DFT results

According to PET-OMat-S+D3(BJ) (machine-learned potential), a neutral As monovacancy (V_{As}) (site 4 of 6) in InAl2As3 [P1] (24-atom cell, from the pure elements) has an E_f of 2.36 eV.

At the optB88-vdW level, Fe6Ga2B [P31m] shows a density of states within about 0.4 eV of the Fermi energy of 0.715 states/eV per atom, a near-EF spin polarization of -43.63 % and a largest atomic spin magnetic moment of 2.371 μ_B.

According to r2SCAN meta-GGA, Ti5FeN6 [C2/m] (remark: not the ground state) has a calculated Eg of 0.00 eV.

At the DFT (PBEsol) level, a neutral Te-on-Bi antisite (site 2 of 2) in Ba8Bi5Te [I-4] (28-atom cell) (remark: doubtful: the average over energy may be far from the value at the Fermi level itself, and can even change the other way) shows a density of states within about 0.4 eV of the Fermi energy of 0.547 states/eV per atom.